DFT results

compound, space group, theory, remark, result
rhombohedral HgGeF₆, R3̄, r²SCAN, -, c13 26.65 GPa; c33 59.84 GPa; c44 24.99 GPa; VRH Poisson's ratio 0.314; polycrystalline longitudinal sound velocity 2.858 km/s; polycrystalline transverse sound velocity 1.487 km/s
tetragonal ordered Cd₀.₄Zn₀.₆Te, I4̄m2, PBEsol, -, c13 38.38 GPa; c33 63.82 GPa; c44 25.57 GPa; VRH Poisson's ratio 0.319; polycrystalline longitudinal sound velocity 3.519 km/s; polycrystalline transverse sound velocity 1.815 km/s
tetragonal MnCoS₂, P4̄m2, rVV10, -, c13 23.95 GPa; c33 38.69 GPa; c44 9.72 GPa; VRH Poisson's ratio 0.279
Ta3Co2In3, P-62m, PBEsol, -, c13 132.3 GPa; c33 240.6 GPa; c44 91.71 GPa; maximum local spin moment 0.731 μB; VRH Poisson's ratio 0.304; polycrystalline longitudinal sound velocity 4.649 km/s
tetragonal Ti₂HfBi, P4/mmm, HSE06, -, c13 75.12 GPa; c33 191.9 GPa; c44 84.73 GPa; VRH Poisson's ratio 0.285
trigonal ordered Ga₀.₂₅Al₀.₇₅P₀.₇₅Sb₀.₂₅, P3m1, HSE06, -, c13 37.19 GPa; c33 169.3 GPa; c44 36.01 GPa; VRH Poisson's ratio 0.258; H_V (empirical estimate) 6.755 GPa; polycrystalline longitudinal sound velocity 6.381 km/s
trigonal ordered Mg₀.₅Cd₀.₂₅Zn₀.₂₅Te, P3m1, PBEsol, -, c13 27.20 GPa; c33 70.24 GPa; c44 10.92 GPa; VRH Poisson's ratio 0.349; polycrystalline longitudinal sound velocity 3.486 km/s; polycrystalline transverse sound velocity 1.680 km/s
Ir3Zn, P-6m2, PBEsol, -, c13 193.4 GPa; c33 495.2 GPa; c44 99.42 GPa; VRH Poisson's ratio 0.301; polycrystalline longitudinal sound velocity 5.030 km/s; polycrystalline transverse sound velocity 2.683 km/s
AgGa, P-6m2, PBEsol, -, c13 70.88 GPa; c33 164.9 GPa; c44 21.97 GPa; VRH Poisson's ratio 0.378; polycrystalline longitudinal sound velocity 3.798 km/s; polycrystalline transverse sound velocity 1.681 km/s
rhombohedral SrMgCu₂, R3̄m, PBEsol, -, c13 18.72 GPa; c33 57.99 GPa; c44 15.18 GPa; Drude plasma energy ħω_p averaged over directions 5.722 eV; free-carrier plasma energy in the ab plane 6.337 eV; Drude plasma energy ħω_p along the c axis 4.234 eV
trigonal K₂AlO₂F, P3̄m1, PBEsol, -, c13 43.74 GPa; c33 226.4 GPa; c44 52.71 GPa; VRH Poisson's ratio 0.273; polycrystalline longitudinal sound velocity 6.913 km/s; polycrystalline transverse sound velocity 3.865 km/s
HfAgGa, P-6m2, PBEsol, -, c13 87.77 GPa; c33 183.1 GPa; c44 65.67 GPa; Drude plasma energy ħω_p averaged over directions 4.471 eV; free-carrier plasma energy in the ab plane 3.671 eV; Drude plasma energy ħω_p along the c axis 5.747 eV
Co3Ag2Ru3, P3m1, PBEsol, not the ground state, c13 114.2 GPa; c33 352.3 GPa; c44 56.38 GPa; maximum local spin moment 1.483 μB; VRH Poisson's ratio 0.319; polycrystalline longitudinal sound velocity 5.489 km/s
tetragonal MoZn₂Al, P4/mmm, HSE06, -, c13 112.6 GPa; c33 205.9 GPa; c44 107.0 GPa; VRH Poisson's ratio 0.270; polycrystalline longitudinal sound velocity 5.845 km/s; polycrystalline transverse sound velocity 3.282 km/s
tetragonal Ti₂Hg, I4/mmm, PBEsol, -, c13 99.61 GPa; c33 158.3 GPa; c44 71.57 GPa; VRH Poisson's ratio 0.342; polycrystalline longitudinal sound velocity 4.342 km/s; polycrystalline transverse sound velocity 2.126 km/s
hexagonal CoNi₅, P6̄2m, r²SCAN, -, c13 137.4 GPa; c33 394.3 GPa; c44 68.69 GPa; maximum local spin moment 2.067 μB; VRH Poisson's ratio 0.323; polycrystalline longitudinal sound velocity 6.109 km/s
trigonal LiTlHfF₆, P312, PBEsol, -, c13 18.12 GPa; c33 35.31 GPa; c44 11.28 GPa; VRH Poisson's ratio 0.323; polycrystalline longitudinal sound velocity 2.759 km/s; polycrystalline transverse sound velocity 1.410 km/s
RbLaSeTe, R3m, PBEsol, -, c13 19.61 GPa; c33 46.27 GPa; c44 18.63 GPa; VRH Poisson's ratio 0.262; polycrystalline longitudinal sound velocity 3.287 km/s; polycrystalline transverse sound velocity 1.866 km/s
rhombohedral RbK₄AuBi₂, R3̄m, PBEsol, -, c13 4.74 GPa; c33 36.03 GPa; c44 1.12 GPa; VRH Poisson's ratio 0.361
tetragonal Nb₂VZn, P4/mmm, PBEsol, -, c13 140.6 GPa; c33 204.2 GPa; c44 38.09 GPa; VRH Poisson's ratio 0.386; polycrystalline longitudinal sound velocity 5.304 km/s; polycrystalline transverse sound velocity 2.286 km/s
rhombohedral V₂CuC, R3m, PBEsol, -, c13 129.1 GPa; c33 283.6 GPa; c44 37.78 GPa; Drude plasma energy ħω_p averaged over directions 4.018 eV; free-carrier plasma energy in the ab plane 4.092 eV; Drude plasma energy ħω_p along the c axis 3.865 eV
tetragonal YZrTaO₆, P4₂nm, PBEsol, -, c13 137.0 GPa; c33 430.7 GPa; c44 76.29 GPa; VRH Poisson's ratio 0.311; polycrystalline longitudinal sound velocity 6.941 km/s; polycrystalline transverse sound velocity 3.634 km/s
tetragonal LaHfRh₂, P4/mmm, HSE06, -, c13 106.7 GPa; c33 193.2 GPa; c44 19.61 GPa; VRH Poisson's ratio 0.402; polycrystalline longitudinal sound velocity 3.868 km/s; polycrystalline transverse sound velocity 1.566 km/s
tetragonal ordered Ca₀.₂₅Sr₀.₇₅S, P4/mmm, LDA, -, c13 19.99 GPa; c33 141.2 GPa; c44 28.23 GPa; VRH Poisson's ratio 0.237; polycrystalline longitudinal sound velocity 5.551 km/s; polycrystalline transverse sound velocity 3.260 km/s
Sr2H2BrI, P4mm, PBEsol, -, c13 21.67 GPa; c33 27.60 GPa; c44 21.21 GPa; VRH Poisson's ratio 0.238; polycrystalline longitudinal sound velocity 3.414 km/s; polycrystalline transverse sound velocity 2.003 km/s
tetragonal LiSrAs, P4/nmm, LDA, -, c13 32.34 GPa; c33 65.05 GPa; c44 34.52 GPa; VRH Poisson's ratio 0.215; polycrystalline longitudinal sound velocity 4.672 km/s; polycrystalline transverse sound velocity 2.814 km/s
tetragonal NbIr₂Cu, I4/mmm, PBEsol, -, c13 244.5 GPa; c33 380.2 GPa; c44 145.6 GPa; Drude plasma energy ħω_p averaged over directions 5.717 eV; free-carrier plasma energy in the ab plane 5.102 eV; Drude plasma energy ħω_p along the c axis 6.783 eV
tetragonal Pt₂AgGa, P4/mmm, PBEsol, -, c13 165.2 GPa; c33 236.8 GPa; c44 68.97 GPa; VRH Poisson's ratio 0.361; polycrystalline longitudinal sound velocity 4.150 km/s; polycrystalline transverse sound velocity 1.933 km/s
tetragonal NaGaSnO₄, I4̄, PBEsol, -, c13 31.62 GPa; c33 37.65 GPa; c44 22.82 GPa; VRH Poisson's ratio 0.302; polycrystalline longitudinal sound velocity 3.947 km/s; polycrystalline transverse sound velocity 2.100 km/s
rhombohedral LiAlSe₂, R3̄m, PBEsol, -, c13 19.70 GPa; c33 82.53 GPa; c44 28.82 GPa; VRH Poisson's ratio 0.207; polycrystalline longitudinal sound velocity 4.929 km/s; polycrystalline transverse sound velocity 2.997 km/s
rhombohedral Y₂GeS, R3̄m, HSE06, -, c13 46.42 GPa; c33 126.9 GPa; c44 62.87 GPa; VRH Poisson's ratio 0.233; polycrystalline longitudinal sound velocity 5.203 km/s; polycrystalline transverse sound velocity 3.068 km/s
trigonal SrHfP₂O₈, P3̄m1, PBEsol, -, c13 30.65 GPa; c33 94.18 GPa; c44 48.84 GPa; VRH Poisson's ratio 0.256; polycrystalline longitudinal sound velocity 5.460 km/s; polycrystalline transverse sound velocity 3.128 km/s